crystal, space group, case, functional, remark, result
Pt2Si3 (platinum silicide), "P6_3/mmc, No. 194", "Si-site Re (ReSi) (4-fold site), 1 in every 18 substituted", r2SCAN+SOC, -, substitution energy E_sub 2.92 eV
intermetallic BaIr, "P6_3/mmc, No. 194", "(11-20) surface plane, 7.9 Å thin film", DFT-HSE06, -, calculated band gap 0.00 eV
HfTi2VN4 (hafnium titanium vanadium nitride), "P4mm, No. 99", "neutral N vacancy (Vac_{N}) (next to 4 Hf, 1 Ti and 1 V), 32-atom simulation cell", DFT-HSE06, -, electronic DOS in a window of about ±0.4 eV centered on the Fermi energy 0.407 states/eV per atom
AuInTe2 (gold indium telluride), "I-42m, No. 121", "(001) surface plane, 6.9 Å thin film", HSEsol, -, CBM depth below vacuum 3.96 eV
Ca2MgO3 (calcium magnesium oxide), "Immm, No. 71", -, rigid-ion Morse (force field), -, mean atomic volume 12.3 A^3/atom
intermetallic Co3Ga, -, "(100) slab, ~7 Å thick, outermost Ga replaced by In", DFT-HSE06, -, calculated band gap 0.00 eV
α-CuI2O6, -, -, PBEsol+D3(BJ), -, maximum local spin moment 0.582 μ_B
neptunium tribromide, "P6_3/m, No. 176", -, LDA+U, -, net magnetic moment μ 1.00 μB per atom
intermetallic BaCd2, "Imma, No. 74", "(110) surface plane, 11.0 Å thin film", DFT-r2SCAN, -, γ_surf 0.62 J/m^2
Hf2AlGe4 (hafnium aluminum germanide), "P-4m2, No. 115", "Al-site Zn (ZnAl), x_Zn = 25%", DFT-r2SCAN, -, lattice constant a 3.744 angstrom; cell length c 9.256 angstrom; mean dopant-site bond length (CN = 4) 2.473 angstrom; relative change in volume per atom -0.496 %
Cs2SrMnBr6 (cesium strontium manganese bromide), "P-3m1, No. 164", "(10-10) surface plane, 6.7 Å thin film", DFT-r2SCAN, -, CBM depth below vacuum 2.17 eV
intermetallic Pd2AuZn, "P4/mmm, No. 123", -, HSE03+SOC, -, electronic DOS in a window of about ±0.4 eV centered on the Fermi energy 0.232 states/eV per atom
Sc3Ru3ZnGa8, R3m, middle pair, DFT-PBEsol, -, electronic DOS in a window of about ±0.4 eV centered on the Fermi energy 0.393 states/eV per atom
cadmium stannate, "Pbam, No. 55", -, DFT-HSE06, -, calculated maximum bandgap in the neighbourhood of the Fermi energy 2.053 eV; calculated energy separation between the highest filled and lowest empty states 2.053 eV
Ge3STe2, "P1, No. 1", "neutral Te vacancy (VTe) (site 1 of 4), 48-atom simulation cell", DFT-PBEsol, -, average outward relaxation of the first-neighbor shell around the defect -0.670 angstrom; greatest distance moved by any host atom 3.252 angstrom
MgCd2Hg2S5 (magnesium cadmium mercury sulfide), "I-4m2, No. 119", "(100) surface plane, 4.1 Å thin film", r2SCAN+D4, -, γ_surf 0.43 J/m^2
intermetallic Rh6CuAl5, "Cmmm, No. 65", "(010) surface plane, 6.3 Å thin film", DFT-r2SCAN, -, electronic DOS in a window of about ±0.2 eV centered on the Fermi energy 0.544 states/eV per atom
WMo3C4 (tungsten molybdenum carbide), "Pmn2_1, No. 31", "neutral Mo antisite on the W site (MoW), relative to the pure elements, supercell of 32 atoms", DFT-r2SCAN, -, formation energy 0.03 eV
intermetallic Pd12CuIn3, "P4/mmm, No. 123", "In-site Hg (HgIn) (site 1 of 2), 1 in every 6 substituted", DFT-PBEsol, -, electronic DOS in a window of about ±0.4 eV centered on the Fermi energy 0.834 states/eV per atom
Y2ScIn3Se6 (yttrium scandium indium selenide), "C2/m, No. 12", "(010) surface plane, 12.0 Å thin film", DFT (LDA), doubtful: it includes the strain energy of another functional's geometry, γ_surf 0.73 J/m^2
MgScRhPt, F-43m, "neutral Pt vacancy, 32-atom cell", DFT-r2SCAN, -, average outward relaxation of the first-neighbor shell around the defect -0.048 angstrom; greatest distance moved by any host atom 0.088 angstrom
CaPbO3, Pnma, "(100) surface, 11.8 Å film", DFT (LDA), -, calculated band gap 0.62 eV
RbK3Na2As2 (rubidium potassium sodium arsenide), "P3m1, No. 156", "(11-20) surface plane, 13.3 Å thin film", DFT-r2SCAN, -, CBM depth below vacuum 2.45 eV
Sr5SSe4, "I4/mmm, No. 139", "(100) surface plane, 6.5 Å thin film", DFT-HSE06, -, avg. NN distance r_NN 3.050 angstrom; distance between the top and bottom atomic planes of the slab 4.432 angstrom; closest atom–atom distance 2.965 angstrom
Ta4V2C3 (tantalum vanadium carbide), "P3m1, No. 156", "neutral C vacancy (Vac_{C}) (site 2 of 3), relative to the pure elements, supercell of 36 atoms", MS-B86bl, doubtful: it includes the strain energy of another functional's geometry, formation energy 3.01 eV
ZrTaN3, Pnma, "(100) surface, 8.6 Å film", DFT-HSE06, -, CBM depth below vacuum 4.50 eV
Ag2BaSiSe4, "I-42m, No. 121", -, DFT-HSE06, -, ΔH_f -0.93 eV/atom
Zr3Ge3N8, "Imm2, No. 44", -, DFT-r2SCAN, -, lattice constant a 5.959 angstrom; lattice parameter b 6.289 angstrom; cell length c 9.145 angstrom
intermetallic Sc2MoAl3, "R-3m, No. 166", -, DFT-r2SCAN, -, lattice constant a 5.353 angstrom; cell length c 13.09 angstrom
intermetallic Sc4Zr, "I4/m, No. 87", "(110) surface plane, 10.1 Å thin film", r2SCAN+SOC, -, work function Φ 2.96 eV
Nb2SC MAX phase, -, "(11-20) surface plane, 8.2 Å thin film", DFT-PBEsol, -, γ_surf 2.21 J/m^2
intermetallic TiAu2, "I4/mmm, No. 139", "Au-site Sc (ScAu), 1 in every 18 substituted", DFT-r2SCAN, -, lattice constant a 3.437 angstrom; cell length c 8.695 angstrom; mean dopant-site bond length (CN = 10) 2.870 angstrom; relative change in volume per atom 1.439 %